DFT results

Calculations on a neutral vacancy on the titanium sublattice (VTi) (15-fold site) in Ti10PtSb5 (I422) (32-atom cell) with DFT (PBEsol) yield a density of states within about 0.4 eV of the Fermi level of 1.002 states/eV per atom.
With SevenNet-l3i5 (machine-learned potential), we obtain for C substituting for Se in 2H-TaSe2 (P63/mmc) (1 in 16) (remark: doubtful: it includes the strain energy of another functional's geometry) a substitution energy of 3.22 eV.
With DFT (PBEsol), we obtain for the (010) facet of MnAlSi (Pnma) (4.5 Å film) (remark: doubtful) a largest spin moment on one atom of 2.702 μB.
Calculations on a neutral vacancy on the gallium sublattice (VGa) (site 2 of 3) in Ga3BN2As2 (Cm) (32-atom cell, from the pure elements) with r2SCAN+D3(BJ) yield a defect formation energy of 2.76 eV.
With vdW-DF2, we obtain for Nb4VN5 (P-6m2) a density of states within about 0.4 eV of the Fermi level of 0.179 states/eV per atom.
Calculations on the (110) surface of Zr4Co (Ibam) (10.9 Å film) with GAM (remark: doubtful: it includes the strain energy of another functional's geometry) yield a surface energy of 1.87 J/m2.
Calculations on an oxygen-on-nitrogen substitution (ON) in W2N (P6_3/mmc) (1 in 8) with HSE06 hybrid DFT yield a substitution energy of -0.36 eV.
Calculations on Sb substituting for Te in K3TaSeTe3 (R3m) (1 in 12) with DFT-LDA (remark: doubtful: the moment doesn't fit the electron count, so bands are partly filled on this k-mesh) yield a calculated widest gap near the Fermi level of 0.963 eV and a calculated gap between filled and empty levels of 0.000 eV.